First-principles data

| Formula | Symmetry | Functional | Lowest zone-centre optic mode frequency (negative when imaginary) [cm^-1] |
|---|---|---|---|
| C15b Laves phase MgCu4Sn | - | MACE-MPA-0 (machine-learned potential) | 72.68 |
| Na2CaMgAs2 (sodium calcium magnesium arsenide) | P-4m2, No. 115 | BLYP | -45.43 |
| ZrWGeSi3 | P4mm, No. 99 | PET-OMAD-S (machine-learned potential) | 135.6 |
| Hg4SSe2Te | P3m1 | r2SCAN | 15.04 |